DFT results

Formula; Space group; Case; Functional; Result
BaGa2Al2O7 (barium gallium aluminum oxide); R32; -; HSE06; calculated smallest direct gap 4.463 eV
NbS7SeW3; P3m1; -0.75% biaxial strain in the (0001) plane; r2SCAN+D3(BJ); volume 18 Å³ per atom
Fe-Pd compound Fe7Pd; Pmmm; -; r²SCAN; lowest optical phonon at the zone centre (negative if imaginary) 92.35 cm⁻¹
CaZrSe3; Pnma; -; r²SCAN; hole mass (harmonic mean over directions) 0.583 m_e